DFT results

According to r2SCAN meta-GGA, Ga₃InAsPSb₂ (I2₁2₁2₁) has an enthalpy of mixing ΔH_mix from the P4̄m2 end members InGa₃P₂Sb₂ and InGa₃As₂Sb₂ of -0.063 meV atom⁻¹.